Calculated properties

amorphous HfO2 on amorphous Al2O3, Hf atom (bonded to 6 O at 2.07 to 2.37 Å; 2.5 Å from the defect's centre; 3.5 Å into the amorphous HfO2 from the interface) at an O vacancy (charge -2; spin moment 2 μB; 5.1 Å into the amorphous HfO2 from the interface) in a stack by r2SCAN ΔSCF on HSE06 geometries (remark: atoms' shifts narrowly missed their lab check; one small model of the interface; the mean of any spin-split line; includes a wider rearrangement of the stack; the frozen core made Hf's shifts 21% too large in test molecules) => core-level Hf 4f binding-energy shift (relative to the mean line inside the amorphous HfO2 without the defect) -1.77 eV
amorphous InGaZnO_x (In/Ga/Zn molar ratio 1/1/2), Ga atom (bonded to 4 O; 2.97 Å from the defect) at an O vacancy (charge +2; the missing O was bonded to 2 Ga and 1 Zn; nearest metals Zn at 2.6 Å, Ga at 2.9 Å, Ga at 3.0 Å, Zn at 3.1 Å and Zn at 3.2 Å) by r²SCAN (remark: such values missed their lab check; a learned potential made the glass; includes a lasting rearrangement of the glass) => quadrupole coupling C_Q of ⁷¹Ga 23.7 MHz, field-gradient asymmetry η 0.12
InP [F4̄3m], ordered alloy with C substituting for 1 of 8 In atoms, charge-neutral In₇CP₈ cell with R3m symmetry, under [111] uniaxial tensile stress, remaining stresses zero by r²SCAN (remark: the cell distorts with no load, and only one orientation of that was followed) => strain energy (at 15% tensile strain) 127.1 meV/atom, strain energy (at 16.7% tensile strain) 151.2 meV/atom, strain energy (at 17.5% tensile strain) 163.8 meV/atom, strain energy (at 18.1% tensile strain) 172.9 meV/atom
COOH adsorbed on Ir(211) precovered with 1.6 (MeCp) per nm², 1.82 nm² cell by rev-vdW-DF2 => net Bader charge on the adsorbate -0.42 e, work function change on adsorption -0.12 eV, highest harmonic wavenumber of the adsorbate 3504 cm-1
formation of Ni(s) and 4 PF₃(g) from Ni(PF₃)₄(g) by rev-vdW-DF2 (remark: this method missed its lab check, putting depositions too far uphill) => reaction free energy with each gas at 1 bar (200 °C) -0.65 eV, reaction free energy with each gas at 1 bar (300 °C) -1.13 eV, reaction free energy with each gas at 1 bar (400 °C) -1.60 eV
clean Mo(110) surface, Hf atom (bonded to 4 N) of intact adsorbed Hf(NEt2)4, θ = 0.65 nm⁻² by PBEsol ΔSCF on r2SCAN+rVV10 geometries (remark: not checked against measurements; less sure for a transition metal in a compound) => core-level Hf 4f7/2 binding-energy shift (relative to Hf bonded to 4 N in gaseous Hf(NEt2)4, after adding the adsorbate-free surface's work function) 0.25 eV
otherwise H-covered Si(110), band of the antisymmetric deformation of CH3 bonded to Si (2 modes per cell) at the reacting site after the step SiH3CH3(g) → SiH3* + CH3* (at two bonded surface atoms (bare Si and bare Si)), 1.3 nm² cell by GGA-PBEsol (remark: the product may have lower forms) => harmonic wavenumber (intensity-weighted mean) 1364 cm-1
amorphous InGaZnO_x (In/Ga/Zn molar ratio 3/2/1), O atom (bonded to 2 Ga and 1 Zn at 1.86 to 1.99 Å), non-defective cell, melt-quench realization 3 by HSE06 on r2SCAN geometries (remark: such values missed their lab check; a learned potential made the glass) => quadrupole coupling C_Q of ¹⁷O 5.87 MHz